Calculated properties

| formula | space group | system | method | remark | work function [eV] | experiment |
|---|---|---|---|---|---|---|
| Ni3Al2Sb2 | Cm | (010) surface, 9.8 Å film | GGA-PBE | - | 4.60 | - |
| WNbSe4 | #8 | two-dimensional structure, 2-layer | PBE+D3(BJ) | - | 5.41 | - |
| Nb3CN2 | #12 | (1 0 0)-oriented surface, 9.4 Å thick film | GGA-PBEsol | - | 3.92 | - |
| HfPtGe2 | Pmn21 | (100) surface, 5.7 Å film | GGA-PBEsol | - | 4.45 | - |
| Pd5PtSi3 | #38 | (0 1 0)-oriented surface, 22.4 Å thick film | GGA-PBE | - | 4.67 | - |
| L12 MgAg3 | - | (1 1 1)-oriented surface, 9.6 Å thick film | PBE+D3(BJ) | doubtful: the k-mesh, or the interpolation on it, may be too coarse | 4.34 | - |
| FeCoPd2 | Pmmm | (110) surface, 8.8 Å film | PW91 | - | 4.70 | - |
| simple cubic Ge | #221 | (1 1 1)-oriented surface, 7.7 Å thick film | GGA-PBE | - | 4.50 | Ge (Fd-3m): work function 4.8 eV (single crystal, (111) face, 300 K, cleaved surface, photoelectric) |
| IrTiSi2 | - | thin (010)-oriented layer, film thickness ~9 Å, plane indexed on the ordered lattice, Ge replacing the outermost Si atoms | r²SCAN | - | 4.61 | - |
| ordered Zr0.5Ti0.5Si | #26 | (0 1 0)-oriented surface, 5.1 Å thick film | LDA | - | 4.18 | - |
| ZnK4CSe | #160 | (11-20)-oriented surface, 13.8 Å thick film | r²SCAN+SOC | doubtful | 2.38 | - |
| Si3CGe2 | #44 | (1 0 0)-oriented surface, 5.4 Å thick film | GGA-PBE | - | 4.82 | - |
| Ag | - | (0001) film, about 7 Å thick, with In for the outermost Ag | PBE+D4 | - | 3.60 | - |
| tetragonal MoO2 | - | (1 0 0)-oriented surface, 7.0 Å thick film | GGA-PBE | - | 4.69 | MoO2 (P21/c): work function 5.9 eV (photoemission spectroscopy) |
| LaGeSi | I-4m2 | (100) surface, 4.3 Å film | GGA-PBE | - | 3.04 | - |
| WMo6 | C2/m | (110) surface, 4.3 Å film | GGA-PBE | - | 4.26 | - |
| K | #229 | (1 1 1)-oriented surface, 7.6 Å thick film | revPBE | - | 0.94 | K (Im-3m): work function 2.2 eV (value at 0 K) |
| CoMoSi | #216 | (1 1 0)-oriented surface, 3.9 Å thick film | GGA-PBE | - | 4.59 | - |
| Ti4CN | #119 | (1 0 0)-oriented surface, 8.3 Å thick film | r²SCAN | - | 3.47 | - |
| B2 RuTi | #221 | (1 1 0)-oriented surface, 10.8 Å thick film | GGA-PBEsol | - | 4.59 | - |
| ZrTaMo | Cmmm | (010) surface, 13.9 Å film | RPBE | - | 4.08 | - |
| Sn4Cu | #68 | (1 1 0)-oriented surface, 11.1 Å thick film | MS2 | - | 4.23 | - |
| rock-salt NbC | Fm-3m | (001) surface, 13.3 Å film | GGA-PBE | - | 3.66 | NbC (Fm-3m): work function 4.02 eV (298 K) |
| PdTa2S6 | #12 | two-dimensional structure, 1-layer | rev-vdW-DF2 | - | 5.68 | - |